First-principles data

Q: What does r²SCAN+rVV10 give for a lone Zn ad-atom directly on NiAl(110), with no layer in between?
A: The distance to the nearest Ni atom (at its lowest site) is 2.34 Å, the height above the clean surface's outermost atom (at its lowest site) is 1.66 Å, the Bader charge (at its lowest site) is 0.00 e and the magnitude of its Hirshfeld spin moment (at its lowest site) is 0.00 μB.